crystal	space group	theory	result
RhAu7	Fm-3m	DFT (r2SCAN)	Rh 4d electron count per atom (filled states) 8.5; band center ε_4d − EF of occupied Rh states -1.28 eV; Au 5d electron count per atom (filled states) 9.7; band center ε_5d − EF of occupied Au states -4.16 eV
Sb2AsSe	Cm	r2SCAN+rVV10	Sb 5s electron count per atom (filled states) 1.8; band center ε_5s − EF of occupied Sb states -9.15 eV; Sb 5p electron count per atom (filled states) 2.8; band center ε_5p − EF of occupied Sb states -3.80 eV; As 4s electron count per atom (filled states) 1.8; band center ε_4s − EF of occupied As states -11.00 eV
Ni5MnO4(BO3)2	Pmc21	r2SCAN+U	O 2p electron count per atom (filled states) 5.1; band center ε_2p − EF of occupied O states -4.39 eV
CeCdSn2	P4/mmm	DFT (r2SCAN)	Ce 5d electron count per atom (filled states) 2.7; band center ε_5d − EF of occupied Ce states -2.50 eV; Ce 4f electron count per atom (filled states) 1.1; band center ε_4f − EF of occupied Ce states -0.51 eV; Cd 4d electron count per atom (filled states) 9.9; band center ε_4d − EF of occupied Cd states -9.22 eV
europium hydride bromide (EuHBr)	P4/nmm	DFT (r2SCAN)	Eu 5d electron count per atom (filled states) 1.2; DOS-weighted average of E − E_VBM over occupied Eu 5d states -4.63 eV; Eu 4f electron count per atom (filled states) 7.0; DOS-weighted average of E − E_VBM over occupied Eu 4f states -0.12 eV; H 1s electron count per atom (filled states) 1.2; DOS-weighted average of E − E_VBM over occupied H 1s states -4.03 eV
C14H12O8S	P-1	r2SCAN+rVV10	C 2p electron count per atom (filled states) 2.6; DOS-weighted average of E − E_VBM over occupied C 2p states -5.05 eV; H 1s electron count per atom (filled states) 0.7; DOS-weighted average of E − E_VBM over occupied H 1s states -5.39 eV; O 2p electron count per atom (filled states) 4.5; DOS-weighted average of E − E_VBM over occupied O 2p states -3.92 eV
Sr2Sn3O8	P63mc	DFT (r2SCAN)	Sn 5s electron count per atom (filled states) 0.7; DOS-weighted average of E − E_VBM over occupied Sn 5s states -5.92 eV; Sn 5p electron count per atom (filled states) 0.9; DOS-weighted average of E − E_VBM over occupied Sn 5p states -3.31 eV; O 2p electron count per atom (filled states) 5.1; DOS-weighted average of E − E_VBM over occupied O 2p states -1.82 eV
LaY2MgN	P4/mmm	DFT (r2SCAN)	N 2p electron count per atom (filled states) 4.1; band center ε_2p − EF of occupied N states -3.33 eV